| compound | symmetry | system | method | near-Fermi-level density of states (DOS, window half-width ≈ 0.4 eV) [states/eV per atom] |
|---|---|---|---|---|
| Pd2Si | P4/nmm, No. 129 | - | vdW-DF2 | 0.187 |
| Ti2O3 | Pbcn, No. 60 | - | DFT (PBEsol) | 0.722 |
| V6IrGa | Pm-3, No. 200 | - | r2SCAN+SOC | 0.886 |
| Ru2NiAgAl6 | C2, No. 5 | point defect Hg(Al) (site 4 of 6), 1 in 18 | hybrid DFT (HSE06) | 0.178 |